Simulation summary

At the PBEsol level, lanthanum incorporated on the yttrium sublattice (La_Y) (site 1 of 2) in yttrium molybdenum carbide (Y₃MoC₃) (Cmcm) (16.7% La substitution) shows a density of states within about 0.4 eV of the Fermi level of 0.399 states/eV per atom. According to HSE06+D3(BJ), an isolated sheet of Ga1 In1 S1 Se2 (R3m) (3 monolayers) (remark: doubtful: the run may have ended in a false, metastable or unconverged electronic or spin state) has an electron affinity of 3.87 eV. At the PBEsol level, intermetallic HfNbMnCo (110) (F4̄3m) (6.5 Å slab) shows a surface energy of 2.45 J/m2. At the PBEsol level, Na4 S2 Se6 Sn1 Ti1 Zn2 (Cm) shows a volume of 24.3 Å³/atom.